Calculated properties

amorphous InGaZnO4, O atom (bonded to 2 Ga and 1 Zn; 2.32 Å from the defect) at interstitial H (charge +1; as a hydroxyl; nearest metals Ga at 2.4 Å, Ga at 2.5 Å, Zn at 2.7 Å, Ga at 3.0 Å and Ga at 3.1 Å) by r2SCAN (remark: not checked against measurements; a learned potential made the glass; without the cell's charged background, about 0.2 eV higher per unit of positive charge; with the core hole its sign may differ) → initial-state O 1s core-level binding energy shift relative to the O average in the defect-free film 0.08 eV, O 1s binding energy shift in the initial-state approximation, relative to the same atom without the defect -0.05 eV